Simulation summary

DFT-HSE06 run on (100)-oriented monoclinic V3PtN surface (C2/m, No. 12), t_film = 8.8 Å finished: computed band gap = 0.00 eV
DFT-HSE06 run on Mg2CdHgSe4 (Cm) finished: computed band gap = 1.88 eV
DFT-HSE06 run on tetragonal Ba2TeSe (P4/mmm, No. 123) finished: computed band gap = 1.65 eV
TM run on tetragonal Pb4CdS5 (I4, No. 79) finished: computed band gap = 1.00 eV
PBEsol+DMFT run on (001)-oriented orthorhombic ScPdIn2 surface (Cmcm, No. 63), t_film = 3.6 Å finished: computed band gap = 0.00 eV
r2SCAN+D3(BJ) run on monoclinic AsP3 (Cm, No. 8), two-dimensional (2D) nanosheet, 3L finished: computed band gap = 0.78 eV
DFT-HSE06 run on Ag8Zn2Ga, (001) surface slab, ca. 12 Å thick, in the ordered crystal's own setting finished: computed band gap = 0.00 eV
HISS run on monoclinic FeCo4Pd3Pt3Cu (Pm, No. 6) (remark: doubtful: the cell isn't fully relaxed) finished: computed band gap = 0.00 eV
DFT-HSE06 run on Ti3CuAl2 (P2/m), (001) surface, 20.5 Å film finished: computed band gap = 0.00 eV
HISS run on (010)-oriented orthorhombic In3GaP3Sb surface (Amm2, No. 38), t_film = 20.9 Å finished: computed band gap = 1.01 eV
DFT-HSE06 run on (010)-oriented orthorhombic MgCdZnTe3 surface (Imm2, No. 44), t_film = 11.2 Å finished: computed band gap = 2.54 eV
HISS run on (10-10)-oriented rhombohedral Sc4IrCu2Al surface (R-3m, No. 166), t_film = 4.0 Å finished: computed band gap = 0.00 eV